Within HSE06 hybrid DFT, Cd2B [P-3m1] (on the lattice of Mg2B) is found to have a computed E_gap of 0.00 eV. Within DFT (PBEsol), La2O2BrI [P4mm] (remark: doubtful: it relaxed to a cell whose proportions differ from the given one's by over 8%) is found to have a computed E_gap of 3.28 eV.